{"compound": "CuAu-ordered Ga0.5Al0.5N", "system": "(001) biaxial strain, ε = +1%", "method": "GW (G0W0 from PBE)", "theoretical band gap [eV]": 4.04}
{"compound": "Cd4CuGaO6", "space_group": "P2/m", "system": "at 1.5 GPa", "method": "DFT (PBEsol)", "theoretical band gap [eV]": 0.00}